LC-ωPBE-D3(BJ)/SMD//B3LYP-D4 gives the cleavage of the Si–N bond of the silicon nitride cluster model Si(NH₂)₂F-NH₂ by H₃PO₄ in aqueous solution (microsolvated by 3 extra waters, 1 mol/L etchant, associative route) (remark: this method missed its lab check) a ΔG of the reactant complex vs. separated reactants (25 °C) of 1.1 kJ/mol, a Gibbs free energy of the first transition state (Si-O bond formation) relative to the separated reactants at 25 °C of 10.1 kJ/mol, a G(first intermediate, adduct) − G(separated reactants) at 25 °C of -39.5 kJ/mol, a free energy of the hydrogen-transfer transition state TS2 with respect to the isolated reactants at 25 °C of -35.1 kJ/mol, a second-intermediate free energy referenced to the free reactants (adduct, 25 °C) of -73.6 kJ/mol and a ΔG(isolated reactants → TS3) at 25 °C with the Si-O bond forming in TS3 of -38.4 kJ/mol.
PBE0-D3(BJ)/SMD//B3LYP-D4 predicts that Si–O bond cleavage in SiF₃-OSi(OH)₃ (SiO₂ cluster model) by HF with acetic acid in aqueous solution (associative reaction path, 1 M etchant as a preformed complex, 3 added explicit waters) (remark: this method missed its lab check) has a ΔG of the reactant complex vs. separated reactants (25 °C) of 10.1 kJ/mol, a ΔG at 25 °C from the separated reactants to the first transition state (Si–F bond formation with hydrogen transfer) of 27.6 kJ/mol, a G(first intermediate, adduct) − G(separated reactants) at 25 °C of -2.2 kJ/mol, a G(TS2) − ΣG(isolated reactants) for the Si–O bond-forming step at 25 °C of 21.7 kJ/mol, a second-intermediate free energy referenced to the free reactants (adduct, 25 °C) of 7.7 kJ/mol and a relative Gibbs energy of the third transition state (hydrogen transfer, 25 °C, separated reactants = 0) of 12.3 kJ/mol.
PBE0-D3(BJ)/SMD//B3LYP-D4 gives the aqueous cleavage of the P-O bond of PO(OH)2-OPO(OH)2 (a cluster model of phosphosilicate glass) by F⁻ (microsolvated by 3 extra waters, 1 mol/L etchant, associative route) (remark: this method missed its lab check) a ΔG of the reactant complex vs. separated reactants (25 °C) of -60.6 kJ/mol, a ΔG at 25 °C from the separated reactants to the first transition state (P–F bond formation with hydrogen transfer) of 30.2 kJ/mol, a Gibbs energy of the addition intermediate at 25 °C measured from the isolated reactants of -0.4 kJ/mol, a free energy of the second transition state (P–O bond breaking and 2 hydrogen transfers) with respect to the isolated reactants at 25 °C of 6.0 kJ/mol and a G_rel of the product complex (25 °C, reference: infinitely separated reactants) of -90.0 kJ/mol.
LC-ωPBE-D3(BJ)/SMD//B3LYP-D4 predicts that the splitting of the Ge–H bond in GeH(GeH₃)F–H (a cluster mimicking Ge) by molecular water under aqueous conditions (associative mechanism, in pure water, 3 extra water molecules treated explicitly) (remark: this method missed its lab check) has a ΔG of the reactant complex vs. separated reactants (25 °C) of 21.4 kJ/mol, a Gibbs energy of the addition intermediate at 25 °C measured from the isolated reactants of 16.7 kJ/mol, a Gibbs free energy of TS2 (Ge–H cleavage and 4 H transfers) relative to the separated reactants at 25 °C of 140.1 kJ/mol and a G_rel of the product complex (25 °C, reference: infinitely separated reactants) of 1.7 kJ/mol.
PBE0-D3(BJ)/SMD//B3LYP-D4 predicts that the Si–Si cleavage step in silicon wet etching by aqueous HF/acetic acid (cluster model Si(SiH₃)₂(OH)-SiH₃) (associative reaction path, 1 M etchant as a preformed complex, 3 added explicit waters) (remark: this method missed its lab check) has a ΔG of the reactant complex vs. separated reactants (25 °C) of 18.0 kJ/mol, a Gibbs free energy of the first transition state (Si-F bond formation) relative to the separated reactants at 25 °C of 68.9 kJ/mol, a Gibbs energy of the addition intermediate at 25 °C measured from the isolated reactants of 58.5 kJ/mol, a G_TS2 − ΣG(isolated reactants) at 25 °C (cleavage of the Si–Si bond and transfer of H) of 92.5 kJ/mol and a G_rel of the product complex (25 °C, reference: infinitely separated reactants) of -60.1 kJ/mol.
PBE0-D3(BJ)/SMD//B3LYP-D4 predicts that HF₂⁻ attack on a SiH₂(OH)-GeH₃ cluster representing SiGe with Si–Ge bond rupture in aqueous medium (microsolvated by 3 extra waters, 1 mol/L etchant, associative route) (remark: this method missed its lab check) has a ΔG of the reactant complex vs. separated reactants (25 °C) of 18.0 kJ/mol, a Gibbs energy change at 25 °C on going from the separated reactants to transition state 1 (Si-F formation accompanied by 2 H transfers) of 51.6 kJ/mol, a G(first intermediate, adduct) − G(separated reactants) at 25 °C of 35.7 kJ/mol, a Gibbs energy at 25 °C of the second transition state, where the silicon–germanium bond breaks, referenced to infinitely separated reactants of 48.4 kJ/mol, a ΔG(IM2) relative to isolated reactants (bond cleaved, new group on central atom, T = 25 °C) of 32.8 kJ/mol and a relative Gibbs energy of the third transition state (hydrogen transfer, 25 °C, separated reactants = 0) of 42.8 kJ/mol.
LC-ωPBE-D3(BJ)/SMD//B3LYP-D4 predicts that the aqueous cleavage of the Si-H bond of Si(GeH3)2(OH)-H (a cluster model of SiGe) by water (3 further explicit waters, in pure water, associative path) (remark: this method missed its lab check) has a ΔG of the reactant complex vs. separated reactants (25 °C) of 9.2 kJ/mol, a Gibbs energy of the addition intermediate at 25 °C measured from the isolated reactants of 96.5 kJ/mol, a free energy of the Si–H cleavage/H-transfer transition state TS2 at 25 °C relative to the reactants at infinite separation of 103.1 kJ/mol and a G_rel of the product complex (25 °C, reference: infinitely separated reactants) of -60.2 kJ/mol.
ωB97M-V/C-PCM//B3LYP-D4 gives the aqueous reaction in which HO₂⁻ oxidizes the silicon–silicon bond of SiHF-Si on an edge of the hydrogen-capped ten-silicon cage representing the silicon (100) face (explicit solvation by 3 extra waters, 1 molar etchant, oxidation in more than one elementary step) (remark: this method missed its lab check) a ΔG of the reactant complex vs. separated reactants (25 °C) of 28.1 kJ/mol, a Gibbs energy of the addition intermediate at 25 °C measured from the isolated reactants of -42.2 kJ/mol, a G(TS2) − G(separated reactants) for Si–O bond making, Si–Si and O–O bond breaking and H transfer at 25 °C of -13.7 kJ/mol and a G_rel of the product complex (25 °C, reference: infinitely separated reactants) of -537.6 kJ/mol.
LC-ωPBE-D3(BJ)/SMD//B3LYP-D4 predicts that Sn–O bond cleavage by H₃PO₄ in the tin silicate cluster model Sn(OH)₃-OSi(OH)₃ in aqueous solution (3 additional explicit H₂O, etchant at 1 mol L⁻¹, path starting with binding of the new group at the metal center) (remark: this method missed its lab check; includes the metal's uptake of water; the metal may hold too few waters; forms with a further bridge, which can be much lower, were left out) has a ΔG of the reactant complex vs. separated reactants (25 °C) of -25.7 kJ/mol, a Gibbs free energy of the first transition state (Sn-O bond formation) relative to the separated reactants at 25 °C of -7.1 kJ/mol, a free energy of intermediate 1 (bond not yet cleaved, new ligand other than water bound to the metal) at 25 °C with respect to the separated reactants of -70.6 kJ/mol, a ΔG(TS2, 2 H transfers) vs. separated reactants at 25 °C of -42.8 kJ/mol, a relative free energy of the bond-intact second intermediate bearing a new non-aqua ligand on the metal (25 °C, sum of isolated reactants set to zero) of -44.8 kJ/mol and a G_rel of the product complex (25 °C, reference: infinitely separated reactants) of -51.2 kJ/mol.
r2SCAN-D4/SMD//B3LYP-D4 gives the aqueous cleavage of the Si-C bond of Si(OH)3-CH2SiH3 (a cluster model of SiC or SiCO) by HF2⁻ (2 further explicit waters, etchant at 1 mol/L, associative path) (remark: this method missed its lab check) a ΔG of the reactant complex vs. separated reactants (25 °C) of 0.6 kJ/mol, a Gibbs free energy of the first transition state (Si-F bond formation) relative to the separated reactants at 25 °C of 53.1 kJ/mol, a Gibbs energy of the addition intermediate at 25 °C measured from the isolated reactants of 30.5 kJ/mol, a G_rel(TS2) at 25 °C (Si–C bond rupture and H transfer, separated reactants = 0) of 139.4 kJ/mol and a G_rel of the product complex (25 °C, reference: infinitely separated reactants) of -91.0 kJ/mol.
LC-ωPBE-D3(BJ)/SMD//B3LYP-D4 predicts that the aqueous cleavage of the Ge-O bond of Ge(OH)3-OSiH3 (a cluster model of SiGe's oxide) by water (3 further explicit waters, in pure water, associative path) (remark: this method missed its lab check) has a ΔG of the reactant complex vs. separated reactants (25 °C) of 16.8 kJ/mol, a Gibbs free energy of the first transition state (Ge-O bond formation) relative to the separated reactants at 25 °C of 31.5 kJ/mol, a G(first intermediate, adduct) − G(separated reactants) at 25 °C of 31.2 kJ/mol, a second-intermediate free energy referenced to the free reactants (adduct, 25 °C) of 54.0 kJ/mol, a Gibbs energy ΔG at 25 °C of the third intermediate (an adduct) referenced to infinitely separated reactants of 48.8 kJ/mol and a G_rel of the product complex (25 °C, reference: infinitely separated reactants) of 25.9 kJ/mol.
ωB97M-V/C-PCM//B3LYP-D4 predicts that the wet-etch step in which HF in water breaks the Si(OH)F-Si bond on a Si(100)-like edge of the H-capped Si10 cage (microsolvated by 3 extra waters, 1 mol/L etchant, associative route) (remark: this method missed its lab check) has a ΔG of the reactant complex vs. separated reactants (25 °C) of 19.3 kJ/mol, a Gibbs energy change at 25 °C on going from the separated reactants to transition state 1 (Si-F formation accompanied by 2 H transfers) of 48.1 kJ/mol, a G(first intermediate, adduct) − G(separated reactants) at 25 °C of 33.9 kJ/mol, a ΔG‡ of TS2 (Si–Si scission, 25 °C) measured from the separated reactants of 66.1 kJ/mol, a ΔG(IM2) relative to isolated reactants (bond cleaved, new group on central atom, T = 25 °C) of 55.8 kJ/mol and a G_rel of the product complex (25 °C, reference: infinitely separated reactants) of -83.3 kJ/mol.
LC-ωPBE-D3(BJ)/SMD//B3LYP-D4 predicts that the aqueous cleavage of the Ge-Si bond of Ge(OSiH3)(SiH3)2-SiH3 (a cluster model of SiGe under its native oxide) by HF (3 more waters included explicitly, 1 mol dm⁻³ etchant, proceeds directly with no adduct) (remark: this method missed its lab check) has a ΔG of the reactant complex vs. separated reactants (25 °C) of 26.8 kJ/mol, a ΔG(TS) vs. isolated reactants at 25 °C (Ge–F formation, Ge–Si scission, 3 H transfers) of 162.8 kJ/mol and a G_rel of the product complex (25 °C, reference: infinitely separated reactants) of 10.3 kJ/mol.
PBE0-D3(BJ)/SMD//B3LYP-D4 gives the aqueous cleavage of the Ge-N bond of Ge(OH)3-NH2 (a cluster model of the oxidised surface of a nitride of Ge) by F⁻ (3 further explicit waters, etchant at 1 mol/L, associative path) (remark: this method missed its lab check) a ΔG of the reactant complex vs. separated reactants (25 °C) of 13.2 kJ/mol, a Gibbs free energy of the first transition state (Ge-F bond formation) relative to the separated reactants at 25 °C of 30.7 kJ/mol, a G(first intermediate, adduct) − G(separated reactants) at 25 °C of 17.8 kJ/mol, a free energy of the hydrogen-transfer transition state TS2 with respect to the isolated reactants at 25 °C of 32.6 kJ/mol, a second-intermediate free energy referenced to the free reactants (adduct, 25 °C) of 27.9 kJ/mol and a relative Gibbs energy of the third transition state (hydrogen transfer, 25 °C, separated reactants = 0) of 27.8 kJ/mol.
r2SCAN-D4/SMD//B3LYP-D4 predicts that Al–O hydrolysis (cluster: AlF₂(H₂O)-OAl(OH)₂(H₂O), model for: Al₂O₃, reagent and solvent: water) (+3 explicit H2O, pure H2O, hydrolysis) (remark: this method missed its lab check; includes the metal's uptake of water; the metal may hold too few waters; forms with a further bridge, which can be much lower, were left out) has a ΔG of the reactant complex vs. separated reactants (25 °C) of -47.5 kJ/mol, a transition-state Gibbs energy with respect to the separated reactants (Al–O scission, 25 °C) of -1.3 kJ/mol and a G_rel of the product complex (25 °C, reference: infinitely separated reactants) of -25.9 kJ/mol.
r2SCAN-D4/SMD//B3LYP-D4 gives the Si-N cleavage reaction in silicon nitride wet etching by aqueous OH⁻ (model cluster Si(NH₂)₃-NHSi(NH₂)₃) (microsolvated by 3 extra waters, 1 mol/L etchant, associative route) (remark: this method missed its lab check) a ΔG of the reactant complex vs. separated reactants (25 °C) of 18.8 kJ/mol, a Gibbs free energy of the first transition state (Si-O bond formation) relative to the separated reactants at 25 °C of 66.9 kJ/mol, a G(first intermediate, adduct) − G(separated reactants) at 25 °C of 38.3 kJ/mol, a second-intermediate free energy referenced to the free reactants (adduct, 25 °C) of 13.2 kJ/mol, a relative Gibbs energy of the third transition state (hydrogen transfer, 25 °C, separated reactants = 0) of 42.9 kJ/mol and a Gibbs energy ΔG at 25 °C of the third intermediate (an adduct) referenced to infinitely separated reactants of 48.3 kJ/mol.
ωB97M-V/SMD//B3LYP-D4 predicts that the aqueous cleavage of the Si-H bond of SiH(SiH3)2-H (a cluster model of silicon) by OH⁻ (1 further explicit water, etchant at 1 mol/L, associative path) (remark: this method missed its lab check; with so few waters the separated reactants lie too high, so the etchant seems too reactive) has a ΔG of the reactant complex vs. separated reactants (25 °C) of 25.6 kJ/mol, a Gibbs free energy of the first transition state (Si-O bond formation) relative to the separated reactants at 25 °C of 34.3 kJ/mol, a Gibbs energy of the addition intermediate at 25 °C measured from the isolated reactants of 5.3 kJ/mol, a free energy of the Si–H cleavage/H-transfer transition state TS2 at 25 °C relative to the reactants at infinite separation of 41.1 kJ/mol and a G_rel of the product complex (25 °C, reference: infinitely separated reactants) of -62.3 kJ/mol.
PBE0-D3(BJ)/SMD//B3LYP-D4 predicts that the rupture of the Si–F bond in Si(OH)₂F-F by hydrolysis in aqueous medium with HF as promoter (microsolvated by 3 extra waters, 1 mol/L etchant, associative route) (remark: this method missed its lab check) has a ΔG of the reactant complex vs. separated reactants (25 °C) of 8.9 kJ/mol, a ΔG at 25 °C from the separated reactants to the first transition state (Si–O bond formation with hydrogen transfer) of 37.5 kJ/mol, a Gibbs energy of the addition intermediate at 25 °C measured from the isolated reactants of 26.0 kJ/mol, a free energy of the second transition state (Si–F bond breaking and 4 hydrogen transfers) with respect to the isolated reactants at 25 °C of 57.2 kJ/mol and a G_rel of the product complex (25 °C, reference: infinitely separated reactants) of 29.2 kJ/mol.
PBE0-D3(BJ)/SMD//B3LYP-D4 gives the cleavage of the Si-N bond in SiF₃-N(SiH₃)₂ (Si3N4 cluster model) by aqueous HF in the presence of acetic acid (associative reaction path, 1 M etchant as a preformed complex, 3 added explicit waters) (remark: this method missed its lab check) a ΔG of the reactant complex vs. separated reactants (25 °C) of 31.4 kJ/mol, a ΔG at 25 °C from the separated reactants to the first transition state (Si–F bond formation with hydrogen transfer) of 34.1 kJ/mol, a G(first intermediate, adduct) − G(separated reactants) at 25 °C of -0.9 kJ/mol, a free energy of the hydrogen-transfer transition state TS2 with respect to the isolated reactants at 25 °C of 24.9 kJ/mol, a second-intermediate free energy referenced to the free reactants (adduct, 25 °C) of 9.7 kJ/mol and a ΔG(isolated reactants → TS3) at 25 °C with the Si-O bond forming in TS3 of 20.7 kJ/mol.
ωB97M-V/SMD//B3LYP-D4 predicts that aq. HO₂⁻ oxidation of Si(OH)₃-SnH₃ (Si-Sn bond, cluster model for SiGeSn) (explicit solvation by 3 extra waters, 1 molar etchant, oxidation in more than one elementary step) (remark: this method missed its lab check) has a ΔG of the reactant complex vs. separated reactants (25 °C) of -21.0 kJ/mol, a Gibbs free energy of the first transition state (Si-O bond formation) relative to the separated reactants at 25 °C of 15.9 kJ/mol, a Gibbs energy of the addition intermediate at 25 °C measured from the isolated reactants of -4.3 kJ/mol and a G_rel of the product complex (25 °C, reference: infinitely separated reactants) of -466.9 kJ/mol.
PBE0-D3(BJ)/SMD//B3LYP-D4 predicts that the SiH(OSiH₃)₂–OSiH₃ + HF₂⁻ reaction in water (Si–O cleavage, cluster model of HSQ) (3 further explicit waters, etchant at 1 mol/L) (remark: this method missed its lab check) has a ΔG of the reactant complex vs. separated reactants (25 °C) of 41.6 kJ/mol and a G_rel of the product complex (25 °C, reference: infinitely separated reactants) of 23.3 kJ/mol.
r2SCAN-D4/SMD//B3LYP-D4 gives the aqueous cleavage of the Si-O bond of Si(OH)2-O in the ring Si(OH)2O(Si(OH)2O)3 (a cluster model of SiO2) by acid hydrolysis with H3O⁺ (microsolvated by 3 extra waters, 1 mol/L etchant, associative route) (remark: this method missed its lab check; probably too high, as the hydronium must stay beside the bond) a ΔG of the reactant complex vs. separated reactants (25 °C) of 6.3 kJ/mol, a G(first intermediate, adduct) − G(separated reactants) at 25 °C of 64.1 kJ/mol, a second-intermediate free energy referenced to the free reactants (adduct, 25 °C) of 76.0 kJ/mol, a G_rel of the 3rd TS (Si–O bond scission with H transfer, T = 25 °C, zero at isolated reactants) of 81.1 kJ/mol and a G_rel of the product complex (25 °C, reference: infinitely separated reactants) of 29.7 kJ/mol.
ωB97M-V/SMD//B3LYP-D4 predicts that the silicon nitride wet-etch step in which H2O cleaves the Si-N bond of the model cluster Si(OH)₃-NHSiH₃ in aqueous solution (associative mechanism, in pure water, 3 extra water molecules treated explicitly) (remark: this method missed its lab check) has a ΔG of the reactant complex vs. separated reactants (25 °C) of 12.6 kJ/mol, a Gibbs energy change at 25 °C on going from the separated reactants to transition state 1 (Si-O formation accompanied by 2 H transfers) of 88.9 kJ/mol, a Gibbs energy of the addition intermediate at 25 °C measured from the isolated reactants of 25.1 kJ/mol and a G_rel of the product complex (25 °C, reference: infinitely separated reactants) of -19.0 kJ/mol.
ωB97M-V/C-PCM//B3LYP-D4 gives the aqueous cleavage of the Hf-O bond of Hf(OH)2F-OHf(OH)3 (a cluster model of HfO2) by HCl (3 further explicit waters, etchant at 1 mol/L, its parts already together, a path on which the metal first binds the new group) (remark: this method missed its lab check; includes the metal's uptake of water; the metal may hold too few waters; forms with a further bridge, which can be much lower, were left out) a ΔG of the reactant complex vs. separated reactants (25 °C) of -157.6 kJ/mol, a Gibbs free energy of the first transition state (Hf-Cl bond formation) relative to the separated reactants at 25 °C of -146.0 kJ/mol, a relative free energy of the pre-cleavage intermediate carrying a new non-aqua ligand on the metal (25 °C, sum of isolated reactants set to zero) of -213.4 kJ/mol, a Gibbs energy at 25 °C of the second transition state, where the hafnium–oxygen bond breaks, referenced to infinitely separated reactants of -144.1 kJ/mol and a G_rel of the product complex (25 °C, reference: infinitely separated reactants) of -156.3 kJ/mol.